Calculated properties

Within GGA-PBEsol, the (100) surface of MgTiIrPt in I-4m2 (4.1 Å film) is found to have a workfunction of 4.26 eV.

A (100) film of MgLa2P2 (about 12 Å thick (on the ordered crystal's own axes)) was studied in GGA-PBEsol, where its workfunction equals 2.94 eV.

A slab cut parallel to the (100) plane of ZrIn3 (about 11 Å thick) was studied in vdW-DF3-opt1, where its workfunction equals 4.35 eV.

AgAl(001) in Fd-3m (6.0 Å film) was studied in r²SCAN, where its workfunction equals 4.35 eV.

Within r²SCAN, magnesium silicide(001) in Pnma (16.0 Å film) (remark: doubtful) is found to have a workfunction of 3.63 eV.

Within r²SCAN, the (11-20) surface of Ag3Cu2Al3 in P3m1 (4.3 Å film) (remark: doubtful) is found to have a workfunction of 4.42 eV.

The (110) surface of Co4ZnGa3 in P4/mmm (6.0 Å film) was studied in HSE (remark: doubtful), where its workfunction equals 4.25 eV.

The (101) surface of SrCuAsF in P4/nmm (11.0 Å film) was studied in HSE, where its workfunction equals 3.01 eV.